DFT results

DFT (r2SCAN) predicts that La2WN4 (Fddd) has a dimensionless Fröhlich coupling strength for electrons of 1.25, an electron polaron binding energy of 65 meV, an electron-polaron mass m_pol of 0.58 m_0, a Fröhlich polaron coupling constant for holes of 2.19, a polaronic binding energy of a hole of 114 meV and a hole polaron effective mass of 2.1 m_0.